DFT results

r2SCAN+rVV10 with HSE06 band edges gives the hexagonal ZnS(0001)A [4H polytype]/trigonal AgScSe2(10-10) interface a valence band offset ΔEv (positive if lower in AgScSe2) of -1.74 eV and a conduction band offset ΔEc (positive if lower in AgScSe2) of 0.352 eV.